Simulation summary

When SiN(CH₃)₂(ads) → N(CH₃)₂(ads) + Si(ads) on Si-terminated NiSi₂(111) is calculated with r2SCAN+rVV10//rev-vdW-DF2 (remark: not checked against measurements), the reaction energy for separately adsorbed reactants and products is -0.05 eV. We ran PBEsol + non-self-consistent spin-orbit coupling on rescaled r2SCAN geometries on a free-standing 1.11 nm thick (111) film of Ir [Fm3̄m, #225] (5-atomic-layer slab, ordered H adsorption on the top side at a coverage of 7.8 × 10¹⁴ atoms/cm², conduction along [12̄1] at 300 K) (remark: not checked against measurements) and found that its width-normalised Sharvin conductance GSh/W is 20.5 G₀/nm, its area-specific ballistic conductance G_bal/A is 1.43 ×10¹⁵ S/m², its per-area ballistic conductance ratio (G/A)/(G/A)_bulk is 0.747, its σ/σ_bulk (same constant τ) is 0.529 and its ballistic conductance relative to the clean film along the same crystal direction is 0.835. We ran rev-vdW-DF2 on an Au cluster (n = 5) deposited on α-cristobalite SiO₂(101) with 4.9 Q³ (single) silanols per nm² (without surface reaction) (remark: the same calculation in r2SCAN+rVV10 missed its lab check) and found that its energy of the heaped or upright form less the flat-lying form is -0.11 eV. When an O atom (bonded to 2 In and 1 Zn; 3.95 Å from the defect) at interstitial H (charge +1; as a hydroxyl; nearest metals Zn at 2.4 Å, Zn at 2.5 Å, In at 2.7 Å, Ga at 3.5 Å and In at 3.6 Å) in reduced-density amorphous InGaZnO₄ (ρ = 5.24 g cm⁻³) is calculated with r2SCAN (remark: not checked against measurements; a learned potential made the glass; without the cell's charged background, about 0.2 eV higher per unit of positive charge; with the core hole its sign may differ), the initial-state O 1s core-level shift (CLS) from the mean O binding energy in the defect-free film is -0.13 eV and the initial-state contribution to the O 1s binding energy shift, referenced to the same atom with no defect present is 0.91 eV. When gas-phase formation of the bare Ag⁺ ion via e⁻ + Ag(N₂) → Ag⁺ + N₂ + 2e⁻ is calculated with CCSD(T)//ωB97X-D3(BJ) (remark: not checked against measurements), the thermochemical threshold Eth(0 K) is 7.56 eV. When a Ga atom (bonded to 4 O at 1.82 to 1.86 Å) in amorphous In-Ga-Zn oxide (In:Ga:Zn = 10:1:1) (defect-free, quenched sample 2) is calculated with LAK on r2SCAN geometries (remark: such values missed their lab check; a learned potential made the glass), the C_Q(⁷¹Ga) is 11.1 MHz. We ran PBEsol on perovskite-structured SrHfO₃ ((110) thin film at a biaxial misfit strain of +2%, Pnma symmetry, a ≤ b in pseudocubic notation, single-domain state at 0 K, mechanically clamped) (remark: not checked against measurements) and found that its out-of-plane dielectric constant between fields of ±1 MV/cm is 29.2, its out-of-plane induced polarization at 1 MV/cm is 2.50 μC/cm² and its stored energy density at an out-of-plane field of 1 MV/cm is 1.25 J/cm³. We ran CCSD(T)//ωB97X-D3(BJ) on the gas-phase ion-pair formation e⁻ + GeMe2(vinyl) → GeMe2⁺ + C2H3⁻ + e⁻ (remark: not checked against measurements) and found that its thermochemical threshold Eth(0 K) is 9.77 eV. We ran r2SCAN on an O atom (bonded to 3 In and 1 Zn; 3.68 Å from the defect) at an O vacancy holding one H (charge +1; as H on metal; the missing O was bonded to 2 In, 1 Ga and 1 Zn; nearest metals Ga at 2.0 Å, Zn at 2.2 Å, In at 2.4 Å, In at 2.6 Å and In at 2.8 Å) in amorphous multicomponent oxide with In, Ga and Zn cations in a mole ratio of 4:1:1 (remark: such values missed their lab check; a learned potential made the glass) and found that its nuclear quadrupole coupling constant C_Q of ¹⁷O is 1.14 MHz and its ηQ is 0.82. We ran HSE06 on r2SCAN+rVV10 geometries on wurtzite GaN alloyed with Sc at 50% of the cation sites (stress-free, one Ga₂₄Sc₂₄N₄₈ SQS, most favourable unconstrained ferroelectric reversal path identified in a cell of 48 f.u.) and found that its computed bandgap energy (at the transition state) is 2.80 eV. We ran LDA on In-substituted rutile TiO₂ (12-f.u. supercell, 2 In_Ti, 1 oxygen vacancy) (lowest-energy configuration found, zero stress, space group Pm, axes of the ideal rutile cell with a ≤ b) (remark: the same calculation in PBEsol on the r2SCAN+rVV10 structure missed its lab check; the rutile cell can't hold a distortion that may lower it) and found that its electronic dielectric constant along a is 6.23, its optical dielectric constant along the b axis is 6.23 and its ε∞ along c is 6.96. When the N self-interstitial adjacent to a substitutional P impurity at the N site in alpha-GaN (charge state +1) is calculated with r2SCAN, the q_Bader(N) for one atom 2.9 Å from the defect center is -1.65 e, the q_Bader(Ga) for one atom 3.0 Å from the defect center is 1.61 e, the q_Bader(Ga) for one atom 3.2 Å from the defect center is 1.61 e, the ⟨q_Bader⟩ over 3 Ga atoms at 3.3 Å from the defect centre is 1.62 e, the ⟨q_Bader⟩ over 2 Ga atoms at 3.4 Å from the defect centre is 1.60 e and the q_Bader(Ga) for one atom 3.5 Å from the defect center is 1.61 e.